{"compound": "Gd₃YO", "space_group": "No. 221", "system": "at 0.5 GPa", "method": "HSE12s", "mean atomic volume [Å^3/atom]": 25.9}
{"compound": "ZrAgZn₂", "space_group": "No. 123", "method": "DFT-PBEsol", "mean atomic volume [Å^3/atom]": 16.9}